Calculated properties

## carbon in R$\bar{3}$m, No. 166, sheet, 2 layers
rev-vdW-DF2 results
remark: doubtful
workfunction: 4.43 eV
experiment: C (graphene): work function = 4.79 eV (quasi-free-standing monolayer on SiC, hydrogen-intercalated)

## PdNiInSb in Pmn2$_{1}$, No. 31, (100)-oriented surface, 3.6 Å film
r²SCAN results
workfunction: 4.36 eV

## HfZrN2 in P4/mmm, (110) surface, 9.1 Å film
GGA-PBE results
workfunction: 2.23 eV

## hexagonal close-packed osmium, (10$\bar{1}$0)-oriented surface, 7.1 Å film
rev-vdW-DF2 results
workfunction: 4.95 eV
experiment: work function = 5.34 eV (single crystal, (10-10) face)

## BeSnAs2 in R3m, (11-20) surface, 5.9 Å film
DFT-LDA results
workfunction: 5.43 eV

## cobalt in Fm$\bar{3}$m, No. 225, (110)-oriented surface, 7.5 Å film
r2SCAN+rVV10 results
workfunction: 4.64 eV
experiment: Co (fcc, Fm-3m): work function = 5 eV

## CaHfIrZn in F$\bar{4}$3m, No. 216, (110)-oriented surface, 9.4 Å film
GGA-PBEsol results
workfunction: 3.19 eV

## Ru$_{2}$Pt in Immm, No. 71, (001)-oriented surface, 16.3 Å film
GGA-PBEsol results
workfunction: 4.44 eV

## FePTe$_{3}$, sheet
GGA-PBE results
remark: doubtful
workfunction: 4.66 eV

## ordered LaNiGa$_{1.5}$Al$_{0.5}$ in Cmmm, No. 65, (100)-oriented surface, 4.2 Å film
GGA-PBE results
workfunction: 3.42 eV

## ordered NiGe$_{0.5}$Si$_{0.5}$ in Pmc2$_{1}$, No. 26, (010)-oriented surface, 16.9 Å film
GGA-PBEsol results
workfunction: 4.47 eV

## rock salt zirconium monocarbide, (001)-oriented surface, 7.1 Å film
DFT-LDA results
workfunction: 3.97 eV
experiment: ZrC (Fm-3m): work function = 3.8 eV

## PdNiGe$_{2}$ in Pmn2$_{1}$, No. 31, (100)-oriented surface, 7.0 Å film
r²SCAN results
workfunction: 4.58 eV

## LaYTe6, sheet
GGA-PBEsol results
workfunction: 4.91 eV

## Ni2GaBi in Pmn21, (100) surface, 8.1 Å film
DFT-LDA results
workfunction: 4.61 eV

## RhCo, (001) film, about 8 Å thick ({10-11} on the underlying hexagonal axes)
GGA-PBE results
workfunction: 4.77 eV

## CoNi$_{2}$ in P$\bar{3}$m1, No. 164, (0001)-oriented surface, 6.0 Å film
vdW-DF results
workfunction: 4.55 eV

## L21 CrFe$_{2}$Al, (110)-oriented surface, 4.0 Å film
GGA-PBE results
remark: doubtful
workfunction: 4.50 eV

## WPtNi in Imm2, (100) surface, 6.8 Å film
GGA-PBEsol results
workfunction: 4.91 eV

## RuNiGe4 in R-3m, (11-20) surface, 8.1 Å film
GGA-PBE results
workfunction: 4.52 eV

## HfTiNbN$_{3}$ in Imm2, No. 44, (010)-oriented surface, 4.4 Å film
GGA-PBEsol results
workfunction: 2.89 eV

## L12 PdPt$_{3}$, (111)-oriented surface, 11.4 Å film
GGA-PBE results
workfunction: 5.53 eV

## Hf$_{3}$S$_{4}$ in C2/m, No. 12, (001)-oriented surface, 11.2 Å film
GGA-PBE results
workfunction: 3.58 eV

## LaMnSi$_{2}$ in Cmcm, No. 63, (001)-oriented surface, 4.0 Å film
r2SCAN+rVV10 results
workfunction: 3.47 eV